At the rev-vdW-DF2 level, an ultrathin sheet of Sc₂S₃ [P3̄m1] (N = 2 layers) shows a VBM depth below vacuum of 7.05 eV.
At the r2SCAN level, a (100)-oriented surface of GaI₂ [C2] (d_slab = 16.5 Å) shows a VBM depth below vacuum of 6.65 eV.
According to MVS, a (110) film of B4CO4 (about 12 Å thick (on the ordered crystal's own axes)) has a VBM depth below vacuum of 7.39 eV.
According to PBEsol, a (110)-oriented surface of RhLiNa₂H₆ [Fm3̄m] (d_slab = 5.1 Å) has a VBM depth below vacuum of 5.06 eV.
At the vdW-DF3-opt1 level, the (100) surface of Hg2Zn3S4Se [I-4m2] (7.9 Å film) shows a VBM depth below vacuum of 5.78 eV.
At the rev-vdW-DF2 level, a sheet of TeS2 [C2] (1 layer) (remark: doubtful: it relaxed to a cell whose proportions differ from the given one's by over 8%) shows a VBM depth below vacuum of 5.87 eV.
At the PBEsol level, a (112̄0)-oriented surface of ordered Cd₀.₅Hg₀.₅S₀.₅Se₀.₅ [P3m1] (d_slab = 4.2 Å) shows a VBM depth below vacuum of 5.70 eV.
According to LDA, a (010)-oriented surface of LiNaTe [Pnma] (d_slab = 4.6 Å) has a VBM depth below vacuum of 4.47 eV.